Crystal, Case, Functional, Remark, W 4f core-level shift vs. the average line in pristine monolayer WSe2 [eV]
amorphous HfO2 on single-layer WSe2, W atom (bonded to 1 H at 2.05 Å and 5 Se at 2.50 to 2.53 Å; bonded to the added H; 3.1 Å into the monolayer WSe2 from the other interface) at a Se vacancy with added 2 H (charge +2; 1.3 Å into the monolayer WSe2 from the interface) in a stack, HSE06 ΔSCF on HSE06+D3(BJ) geometries, atoms' shifts narrowly missed their lab check; one small model of the interface, 0.73